Computed values

Ta3W2Co [P4/mmm]
functional: HSE06
lowest zone-center optical phonon frequency (negative if imaginary): 66.74 cm-1

chalcopyrite CuGaS2 [I-42d], -3% uniaxial strain along [110], other dimensions held
functional: PBEsol
lowest zone-center optical phonon frequency (negative if imaginary): 80.95 cm-1

Ag2CdSnSe4 [I-42m]
functional: GAM
lowest zone-center optical phonon frequency (negative if imaginary): 34.52 cm-1

Al5P2As2Bi [R3m]
functional: r²SCAN
lowest zone-center optical phonon frequency (negative if imaginary): 38.39 cm-1

Mn3Pt2 [P4/mmm], +2% uniaxial deformation along [100]
functional: PBEsol
remark: not the ground state; doubtful
lowest zone-center optical phonon frequency (negative if imaginary): 51.46 cm-1

TiPtSi [F-43m], -0.5% biaxial strain in the (001) plane
functional: r²SCAN
lowest zone-center optical phonon frequency (negative if imaginary): 258.5 cm-1
direction-averaged lattice contribution to the thermal conductivity at 300 K: 30.23 W/(m K)
basal-plane (⊥ c) lattice thermal conductivity at T = 300 K: 30.28 W/(m K)
c-axis lattice thermal conductivity at 300 K: 30.15 W/(m K)
isotopically pure lattice thermal conductivity κ_pure at 300 K, averaged over x, y and z: 31.70 W/(m K)

In3Ga2Al2As7 [I-4m2]
functional: PBEsol
lowest zone-center optical phonon frequency (negative if imaginary): 38.23 cm-1
direction-averaged lattice contribution to the thermal conductivity at 300 K: 12.67 W/(m K)
basal-plane (⊥ c) lattice thermal conductivity at T = 300 K: 15.17 W/(m K)
isotopically pure lattice thermal conductivity κ_pure at 300 K, averaged over x, y and z: 12.72 W/(m K)

K2SrMg2S4 [C2/m]
functional: PBEsol
lowest zone-center optical phonon frequency (negative if imaginary): 54.63 cm-1
one-third of the trace of the high-frequency dielectric tensor: 3.866
long-wavelength index of refraction (isotropic average): 1.966

YInSSe [R3m]
functional: r²SCAN
lowest zone-center optical phonon frequency (negative if imaginary): 45.83 cm-1

CaZn2Si2 [I4/mmm]
functional: r²SCAN
lowest zone-center optical phonon frequency (negative if imaginary): -27.18 cm-1

Sr3Lu4O9 [R32]
functional: PBEsol
lowest zone-center optical phonon frequency (negative if imaginary): -48.59 cm-1
one-third of the trace of the high-frequency dielectric tensor: 4.113
long-wavelength index of refraction (isotropic average): 2.028
extraordinary minus ordinary refractive index: 0.040

Na2CdGeTe2Se2 [C2], at the lattice parameters of Ag2CdGeTe2Se2
functional: PET-OMAD-S (machine-learned potential)
lowest zone-center optical phonon frequency (negative if imaginary): 29.46 cm-1

Fe2PtPd [P4/mmm], +1.6% biaxial strain parallel to (001)
functional: EAM (force field)
lowest zone-center optical phonon frequency (negative if imaginary): 115.9 cm-1

InAlAsSb [R3m]
functional: PET-OMat-S (machine-learned potential)
lowest zone-center optical phonon frequency (negative if imaginary): 31.42 cm-1

Ta2NbWRu2 [Cmmm], -3% uniaxial strain along [001]
functional: HSE06
lowest zone-center optical phonon frequency (negative if imaginary): 102.9 cm-1

GaAlAsSb [R3m], +1.5% shear deformation between [11-20] and [0001]
functional: r²SCAN
lowest zone-center optical phonon frequency (negative if imaginary): 42.40 cm-1

RbScCdBr6 [P312]
functional: MACE-MPA-0 (machine-learned potential)
lowest zone-center optical phonon frequency (negative if imaginary): 30.17 cm-1

Ba3MgO [Pm-3m]
functional: SOGGA
lowest zone-center optical phonon frequency (negative if imaginary): 45.60 cm-1

Au2SiSe3 [Imm2]
functional: PBEsol
lowest zone-center optical phonon frequency (negative if imaginary): -25.24 cm-1

HfCuGeSi [P4/nmm]
functional: SevenNet-l3i5 (machine-learned potential)
lowest zone-center optical phonon frequency (negative if imaginary): 82.80 cm-1

ordered Ta0.5Nb2.5In [I4/mmm]
functional: HSE06
lowest zone-center optical phonon frequency (negative if imaginary): 86.20 cm-1

BaO2 [Cmcm], -2.4% uniaxial strain along [010]
functional: PBEsol
lowest zone-center optical phonon frequency (negative if imaginary): 92.19 cm-1
one-third of the trace of the high-frequency dielectric tensor: 3.213
long-wavelength index of refraction (isotropic average): 1.792
observed: unstrained BaO2 (I4/mmm): refractive index = 1.775 (at 589 nm, middle principal value)

ordered InP0.75Sb0.25 [Amm2], +1.5% biaxial strain in (100), no Poisson relaxation
functional: SOGGA
lowest zone-center optical phonon frequency (negative if imaginary): 36.57 cm-1

Mg4TaNbN6 [C2]
functional: r²SCAN
lowest zone-center optical phonon frequency (negative if imaginary): -41.78 cm-1
one-third of the trace of the high-frequency dielectric tensor: 7.830
long-wavelength index of refraction (isotropic average): 2.798